Calculated properties

BaMg2Cu in No. 160, on the lattice of BaMg2Au; HSE06 hybrid DFT; calculated bandgap energy: 0.00 eV
K2TlTaSe4 in I-42m, on the lattice of Rb2TlTaSe4; r2SCAN meta-GGA; calculated bandgap energy: 2.51 eV